Calculated properties

crystal, space group, method, calculated direct gap Eg^dir [eV], calculated band gap including spin-orbit coupling [eV]
C10H16N2O9S3, "P-1, triclinic", DFT-HSE06, 5.30, 5.27